Within HSE06 on r2SCAN geometries, an In atom (neighbours O at 2.07, 2.10, 2.15, 2.19, 2.32 and 2.39 Å; nearest metal In at 3.20 Å; 3.29 Å from the defect) at interstitial H (charge 0; as H on metal; nearest metals Zn at 1.7 Å, Zn at 1.7 Å, Ga at 2.8 Å, In at 3.1 Å and In at 3.2 Å) in amorphous InGaZnO<sub>4</sub> generated with a cooling rate of 3 K/ps (remark: a learned potential made the glass; the structure isn't a minimum in HSE06; this method's Ga and In couplings were 30 to 70% too small in two measured radicals; the isotropic part lacks core polarization; this form is never the stable one in HSE06) is found to have an isotropic ¹¹⁵In hyperfine coupling of -37.5 MHz, a principal ¹¹⁵In hyperfine value (smallest in size) of -36.1 MHz, a principal ¹¹⁵In hyperfine value (middle in size) of -37.3 MHz and a principal ¹¹⁵In hyperfine value (largest in size) of -39.0 MHz. Within HSE06-D3(BJ)//r2SCAN+rVV10, the reaction N-H* + SiH(NMe2)3 → N-SiH(NMe2)2* + HNMe2 (first ligand exchange) on Si(100)-(2×1) with one Si–NH<sub>2</sub> and one Si–H on every dimer (same-side NH<sub>2</sub> ordering along the row) (1.18 nm² cell) (remark: its k-points omit Γ, so the gap may be too wide) is found to have a lowest unoccupied level of the slab (after the step, with any gaseous product gone, relative to vacuum) of -2.69 eV. Within PBEsol, the band of the O-H stretch of OH bonded to Ga (one mode per cell) at the reacting site after the step H2O(g) → OH* + H* (at an adatom and the nearest rest atom (bare Ga and bare Ga)) on clean GaN(0001)-2×2 with Ga adatoms (1.0 nm² cell) (remark: not checked against measurements; the product may have lower forms; rough, from few k-points) is found to have an infrared intensity (per cell, summed over both in-plane directions) of 130 km/mol. the gas-phase dissociation Mo(cod)(CO)4 → Mo(cod)(CO)3 + CO (cod: 1,5-cyclooctadiene) was studied in ωB97M-V//ωB97X-D3(BJ) (remark: not checked against measurements), where its bond dissociation energy at 0 K equals 1.51 eV. Within PBEsol, atomic hydrogen adsorbed on the (100) surface of copper (Cu) (Fm-3m, #225) (unreconstructed, with the step along [011], on the vicinal (9 -1 1) surface with terraces 11.4 Å wide, one H per 7.6 Å of step, with H at the step, bonded to 2 Cu of the step's edge and 2 Cu of the terrace) is found to have a height above the unrelaxed step edge of 0.54 Å, an offset from the unrelaxed step edge towards the lower terrace of -1.30 Å and a shortest H-Cu distance of 1.85 Å. O-site C next to O-site S (C<sub>O</sub>–S<sub>O</sub>) in m-hafnium oxide (charge -2, on the O site with 4 Hf at 2.14 to 2.25 Å and the O site with 3 Hf at 2.04 to 2.14 Å, atom: S with 5 Hf at 2.37 to 3.16 Å and 8 O at 2.68 to 3.03 Å, part of the defect) was studied in r2SCAN, where its Bader charge of S (ground state) equals -1.12 e. dissociative ionization of gaseous ZrCl<sub>3</sub>I into ZrCl<sub>2</sub>I + Cl⁺ + 2 e⁻ by electron impact was studied in B2GP-PLYP-D3(BJ)//ωB97X-D3(BJ) (remark: not checked against measurements), where its thermochemical threshold energy at 0 K equals 17.83 eV. O vacancy with added F near the amorphous SiO<sub>2</sub>/amorphous InGaZnO<sub>4</sub> interface (model 2) (2.3 Å into the amorphous InGaZnO4 from interface 1) was studied in HISS (remark: one site in one model; shallow levels aren't counted), where its stable charge across the gap of amorphous InGaZnO4 equals 1 e. P on O's site in ferroelectric LiTaO3 (R3c) was studied in DD-RSH-CAM (remark: a further charge may be stable; this method missed its lab check), where its highest stable charge equals 7 e and its lowest stable charge equals -1 e. the reaction Ru(acac)2(CO)2* + H* → Ru(acac)(CO)2* + Hacac* on Al-terminated RuAl(100) (Hacac: acetylacetone (enol), acac: acetylacetonate) was studied in harmonic transition-state theory on RPBE//rev-vdW-DF2 (remark: the barrier may be too low, as DFT didn't follow the whole path; the barrier may be far too high, as the path may not begin at the reactant's lowest pose; only an estimate, as no saddle converged), where its log10 of the forward rate constant in s⁻¹ (200 °C, per site at unit coverages) equals 2.6, its log10 of the forward rate constant in s⁻¹ (300 °C, per site at unit coverages) equals 5.0, its log10 of the forward rate constant in s⁻¹ (400 °C, per site at unit coverages) equals 6.6 and its log10 of the backward rate constant in s⁻¹ (300 °C, per site at unit coverages) equals -13.9. Within LAK on r2SCAN geometries, an In atom (bonded to 6 O; 3.77 Å from the defect) at interstitial H (charge -1; as H on metal; nearest metals In at 1.8 Å, In at 2.1 Å, In at 2.7 Å, Zn at 3.1 Å and Zn at 3.4 Å) in amorphous In-Zn oxide (In:Zn = 2:1) (remark: such values missed their lab check, which had only other elements; a learned potential made the glass; usually not the lowest form at this charge) is found to have a quadrupole coupling C_Q of ¹¹⁵In of -218 MHz. Within rev-vdW-DF2, Al/Sc-terminated Al<sub>3</sub>Sc(111) with adsorbed CH<sub>3</sub>NH (remark: this method missed its lab check) is found to have a formation energy (against CH4(g), NH3(g) and H2(g)) of -0.01 eV. An oxygen–silicon divacancy (V<sub>O</sub>–V<sub>Si</sub>) in zirconium silicate (ZrSiO<sub>4</sub>) (I4<sub>1</sub>/amd, #141) (in its lowest form at each charge) was studied in DD-r2SCAN (remark: the supercell may bias an open shell's anisotropy; not checked against measurements), where its lowest principal value of the elastic dipole (positive if it expands the crystal) (charge -3, Fermi level at the valence band top) equals 10.2 eV, its middle principal value of the elastic dipole (positive if it expands the crystal) (charge -3, Fermi level at the valence band top) equals 10.4 eV and its highest principal value of the elastic dipole (positive if it expands the crystal) (charge -3, Fermi level at the valence band top) equals 21.3 eV. Within LAK ΔSCF on r2SCAN geometries, a random atom in amorphous ternary oxide containing gallium and zinc in a mole ratio of 1 to 1 (defect-free) (remark: not checked against measurements; a learned potential made the glass) is found to have a core-level O 1s binding-energy shift (relative to its element's mean in the defect-free film, highest of 16 sites) of 0.25 eV, a scatter (1σ) of the core-level O 1s binding-energy shift (over 16 sites) of 0.23 eV, a core-level O 1s binding-energy shift (relative to its element's mean in the defect-free film, mean over the 7 sites where it's bonded to 2 Ga and 1 Zn) of -0.08 eV, a core-level O 1s binding-energy shift (relative to its element's mean in the defect-free film, mean over the 3 sites where it's bonded to 1 Ga and 2 Zn) of -0.29 eV, a core-level O 1s binding-energy shift (relative to its element's mean in the defect-free film, mean over the 3 sites where it's bonded to 1 Ga and 3 Zn) of -0.10 eV and a core-level Zn 2p binding-energy shift (relative to its element's mean in the defect-free film, mean over 4 sites) of -0.17 eV. Within PBEsol + defect scattering theory, the Si self-interstitial (Si<sub>i</sub>) in molybdenum disilicide (MoSi<sub>2</sub>) (I4/mmm, #139) (remark: not checked against measurements; only the initial slope, as a whole at.% may add far less; may not be converged with the cell's size; another form has nearly the same energy) is found to have a residual resistivity in the dilute limit (averaged over directions) of 157 μΩ cm per at.%. Within PBEsol, Rh<sub>3</sub>Se<sub>8</sub> (R-3, #148) (r2SCAN structure) is found to have a ballistic conductance per area (across the (0001) plane) of 0.0948 ×10¹⁵ S/m², a ballistic conductance per area (across the (10-10) plane) of 0.252 ×10¹⁵ S/m², a ballistic conductance per area (across the (11-20) plane) of 0.249 ×10¹⁵ S/m² and a ballistic conductance per area (across the (10-11) plane) of 0.214 ×10¹⁵ S/m². Within r2SCAN+rVV10, pyridine adsorbed on fluorinated rutile TiO2(110), with 5.2 terminal F and 5.2 bridging F per nm² (coverage 0.87 per nm², intact) (remark: the surface is metastable, as it has a lower form) is found to have a deformation energy of the surface of 1.20 eV, a deformation energy of the adsorbate of 0.04 eV, an interaction energy of the deformed adsorbate and surface of -1.99 eV and a nonlocal dispersion term of the adsorption energy of -0.34 eV. tetragonal Nb<sub>4</sub>N<sub>3</sub> (r2SCAN structure) was studied in r2SCAN + Boltzmann transport with a constant mean free path (remark: not checked against measurements), where its transverse orbital magnetoresistance Δρ/ρ (averaged over three axes, with field times mean free path at 100 T nm) equals 0.85 %, its transverse orbital magnetoresistance Δρ/ρ (averaged over three axes, with field times mean free path at 1000 T nm) equals 26 %, its longitudinal orbital magnetoresistance Δρ/ρ (averaged over three axes, with field times mean free path at 100 T nm) equals 0.25 % and its longitudinal orbital magnetoresistance Δρ/ρ (averaged over three axes, with field times mean free path at 1000 T nm) equals 5.4 %. a neutral Ne atom interacting with a neutral Cd atom in vacuum (lowest electronic state found, relative to the separate atoms) was studied in scalar-relativistic CCSD(T) (remark: not checked against measurements), where its interaction energy (0.2 Å apart) equals 8870.0 eV, its interaction energy (0.25 Å apart) equals 5456.2 eV, its interaction energy (0.3 Å apart) equals 3576.6 eV, its interaction energy (0.35 Å apart) equals 2482.2 eV, its interaction energy (0.4 Å apart) equals 1790.0 eV and its interaction energy (0.45 Å apart) equals 1303.7 eV. S_Ga point defect in suspended monolayer GaS was studied in rev-vdW-DF2 (remark: not checked against measurements), where its formation energy when neutral (from α-S and solid Ga) equals 3.06 eV, its formation energy when neutral (Ga-rich) equals 4.34 eV and its formation energy when neutral (S-rich) equals 1.78 eV. Ir–H bond breaking in IrH* to yield Ir* and H* on Si-terminated IrSi(011) (crystal axes b < a < c) was studied in rev-vdW-DF2 (remark: this method missed its lab check), where its activation barrier from the adsorbed reactant equals 0.75 eV. Within RPBE, the (21-31) twin boundary in hcp Ru with H solute (one solute atom per 0.93 nm²) (remark: only its sign in r2SCAN was checked against measurements) is found to have a Rice-Wang change in the work of separation per solute atom (negative if embrittling) (solute at its most stable site on either fracture surface) of -0.59 eV. The O self-interstitial (O<sub>i</sub>) in quartz (silica) (P3<sub>2</sub>21, #154) (in its lowest form at each charge) was studied in HSE06 (remark: the supercell may bias an open shell's anisotropy; it may have changed its form; not checked against measurements), where its transition level above the valence band top at +2% biaxial strain in the (001) plane (-1/-2) equals 4.361 eV. Within rev-vdW-DF2//PBE0-D3(BJ), the gas-phase reaction SiBrCl3 → SiCl3 + Br is found to have a reaction enthalpy at 298 K of 361.6 kJ/mol.